DFT results

formula	space group	system	expt.	functional	remark	result
(102) VLaC₂ surface	Pnma, no. 62	-	-	DFT (r2SCAN)	-	workfunction 2.13 eV
AlFeLi₂O₄	Pc, no. 7	-	-	r²SCAN+U	-	formation energy per atom -2.46 eV per atom
NbVO4	Pbcn	-	-	hybrid DFT (HSE06)	-	total magnetic moment per atom 0.17 Bohr magnetons per atom
GaCsSb₄Si₂Se₁₂	I4̄2d, no. 122	-	-	r²SCAN+rVV10	-	cell volume per atom 33.5 Å³/atom
(112̄) BeCo₂Y₂Si surface	C2/m, no. 12	-	-	DFT (r2SCAN)	perhaps lowered by a distortion	surface energy γ 1.24 J m⁻²
(100) fcc iron surface	-	-	Fe (γ, Fm-3m): mean surface energy 2.1 J/m² (polycrystal)	DFT (r2SCAN)	-	surface energy γ 2.35 J m⁻²
NaKSbAsF₁₀	P1, no. 1	-	-	hybrid DFT (HSE06)	-	calculated smallest direct gap 5.14 eV; bandgap calculated with spin–orbit coupling (SOC) 4.96 eV
Hf2In4Sn	P4/mbm	(310) surface	-	DFT-PBEsol	-	surface energy γ 1.13 J m⁻²
Zr₂SeS	P4₂/n, no. 86	-	-	DFT (r2SCAN)	-	mean specific surface energy of the Wulff polyhedron 0.50 J m⁻²; Wulff area fraction of the main facet family 44 %; flatness of the Wulff construction 1; elongation of the equilibrium morphology 1.08; sphericity of the Wulff shape 0.85; 5 nm particle formation energy -1.219 eV per atom
ThCo₂KN₂	P4₂/mcm, no. 132	elements: metals	-	DFT (r2SCAN)	-	lowest energy change on exchanging the positions of two dissimilar atoms 0.32 eV
PtGe₂O₆	P4₂/mnm, no. 136	-	-	DFT (r2SCAN)	-	total magnetic moment per atom 0.00 Bohr magnetons per atom
Zr₆Li₃O₂	P3̄m1, no. 164	-	-	a learned potential, on slabs that it relaxed and DFT didn't	-	weighted surface energy ⟨γ⟩ from the Wulff construction (slabs optimised with an ML potential, not with DFT) 0.75 J m⁻²; Wulff area fraction of the main facet family from slabs relaxed with a machine-learning potential but not with DFT 66 %; Wulff shape flatness (MLIP-relaxed slabs, no DFT relaxation) 3.7; elongation of the Wulff construction from slabs optimized with a machine learning interatomic potential but not with DFT 1; sphericity Ψ of the Wulff construction from slabs optimized with a machine-learned interatomic potential and not with DFT 0.69
SiSe2	I-42d	-	SiSe2 (phase not stated): band gap 2.4 eV	hybrid DFT (HSE06)	-	calculated band gap 3.78 eV
RbTaN2	Pna21	-	-	DFT (r2SCAN)	-	cell volume per atom 19.8 Å³/atom
InSc₃Cu₃Ba₃O₁₂	I222, no. 23	-	-	r²SCAN+U	-	formation energy per atom -2.64 eV per atom
Hf₁₆Ta₂CdGa₄C₁₂Bi₄	P2/m, no. 10	-	-	DFT (r2SCAN)	-	cell volume per atom 17.3 Å³/atom
In₄HgTe₂Se	P2/m, no. 10	-	-	r²SCAN+rVV10	-	ρ 7.46 g/cm³; formation energy ΔEcp relative to the most competing phases 48 meV per atom; crystal binding energy relative to isolated atoms 2.72 eV per atom; N(EF) 0.37 per eV per atom
Bi₃O₄Cl	I23, no. 197	-	-	DFT (r2SCAN)	-	total magnetic moment per atom 0.00 Bohr magnetons per atom
TcSbAs23Te23Se24	P1	-	-	r²SCAN+rVV10	-	max. atomic moment 1.72 μB; magnetization 0.00 T; magnetic energy difference ΔE = E_other − EFM (lowest-energy other order) -4 meV per magnetic atom
Sn₃MgCu₂S₈	R3̄m, no. 166	-	-	r²SCAN+rVV10	-	cell volume per atom 20.1 Å³/atom
MgCaLiSiN₃	C2/m, no. 12	-	-	DFT (r2SCAN)	-	formation energy per atom -1.20 eV per atom
AuGd₁₅Ca₈O₃₂	C2/m, no. 12	-	-	DFT (r2SCAN)	-	bulk modulus 110 GPa
Zn₂Mn₅W₇Si₂₂	P4/mmm, no. 123	-	-	DFT (r2SCAN)	-	bulk modulus 202 GPa
perovskite KZnF3	Pm-3m	-	shear modulus 39.2 GPa (cubic perovskite, 295 K, Hill average of measured single-crystal elastic constants, ultrasonic pulse)	DFT-PBEsol	-	G 36 GPa; elastic modulus 95 GPa